1. Al2Hf5N3 (space group R-3m, No. 166): DFT (r2SCAN) solar absorptance of a flat surface 45 %, LSPR quality factor −ε′/ε″ (λ = 800 nm) 0.00, R(800 nm) 54 %, light transmittance τv of a layer of thickness 10 nm under daylight illumination 21 %, variation of reflectance R with polarisation at 800 nm 2 points, principal plasma energy ratio ħω_p,mid/ħω_p,max 1
2. CaAu5 (space group F-43m): DFT (r2SCAN) solar absorptance of a flat surface 38 %, LSPR quality factor −ε′/ε″ (λ = 633 nm) 0.48, R(633 nm) 62 %, light transmittance τv of a layer of thickness 10 nm under daylight illumination 28 %, variation of reflectance R with polarisation at 633 nm 0 points, principal plasma energy ratio ħω_p,mid/ħω_p,max 1
3. BaGaSi (space group P-6m2, No. 187): DFT (r2SCAN) solar absorptance of a flat surface 59 %, LSPR quality factor −ε′/ε″ (λ = 532 nm) 0.00, R(532 nm) 42 %, light transmittance τv of a layer of thickness 10 nm under daylight illumination 30 %, variation of reflectance R with polarisation at 532 nm 20 points
4. C3GaSr (space group P6/mmm, No. 191): DFT (r2SCAN) solar absorptance of a flat surface 55 %, LSPR quality factor −ε′/ε″ (λ = 532 nm) 0.00, R(532 nm) 37 %, light transmittance τv of a layer of thickness 10 nm under daylight illumination 38 %, variation of reflectance R with polarisation at 532 nm 23 points
5. Pd2Se3SnTe3 (space group R3, No. 146): r2SCAN+rVV10 solar absorptance of a flat surface 33 %, LSPR quality factor −ε′/ε″ (λ = 633 nm) 0.47, R(633 nm) 69 %, light transmittance τv of a layer of thickness 10 nm under daylight illumination 18 %, variation of reflectance R with polarisation at 633 nm 2 points, imaginary part of the interband dielectric function averaged over 800–2500 nm 53.9
6. CaInNSr (space group Pmmn, No. 59): r2SCAN+rVV10 solar absorptance of a flat surface 53 %, LSPR quality factor −ε′/ε″ (λ = 1064 nm) 0.17, R(1064 nm) 50 %, light transmittance τv of a layer of thickness 10 nm under daylight illumination 40 %, variation of reflectance R with polarisation at 1064 nm 55 points, principal plasma energy ratio ħω_p,mid/ħω_p,max 0.60
7. Al2Ga3Sc (space group P-3m1, No. 164): DFT (r2SCAN) solar absorptance of a flat surface 23 %, LSPR quality factor −ε′/ε″ (λ = 633 nm) 0.65, R(633 nm) 76 %, light transmittance τv of a layer of thickness 10 nm under daylight illumination 10 %, variation of reflectance R with polarisation at 633 nm 1 points, principal plasma energy ratio ħω_p,mid/ħω_p,max 1
8. LuGe3 (space group Cmcm): r2SCAN+rVV10 solar absorptance of a flat surface 33 %, LSPR quality factor −ε′/ε″ (λ = 633 nm) 0.38, R(633 nm) 67 %
9. AlZn (space group P63/mmc, No. 194): DFT (r2SCAN) solar absorptance of a flat surface 13 %, LSPR quality factor −ε′/ε″ (λ = 633 nm) 1.66, R(633 nm) 88 %, light transmittance τv of a layer of thickness 10 nm under daylight illumination 8 %, variation of reflectance R with polarisation at 633 nm 3 points, principal plasma energy ratio ħω_p,mid/ħω_p,max 0.96
10. In4Pt3 (space group P4/mmm, No. 123): DFT (r2SCAN) solar absorptance of a flat surface 32 %, LSPR quality factor −ε′/ε″ (λ = 633 nm) 0.53, R(633 nm) 59 %, light transmittance τv of a layer of thickness 10 nm under daylight illumination 36 %
11. CY (space group C2/m, No. 12): r2SCAN+rVV10 solar absorptance of a flat surface 50 %, LSPR quality factor −ε′/ε″ (λ = 633 nm) 0.30, R(633 nm) 46 %, light transmittance τv of a layer of thickness 10 nm under daylight illumination 51 %, variation of reflectance R with polarisation at 633 nm 18 points, imaginary part of the interband dielectric function averaged over 800–2500 nm 24.2
12. BaGe2Ru2 (space group Fddd, No. 70): DFT (r2SCAN) solar absorptance of a flat surface 53 %, LSPR quality factor −ε′/ε″ (λ = 633 nm) 0.00, R(633 nm) 44 %, light transmittance τv of a layer of thickness 10 nm under daylight illumination 26 %, variation of reflectance R with polarisation at 633 nm 14 points, imaginary part of the interband dielectric function averaged over 800–2500 nm 23.6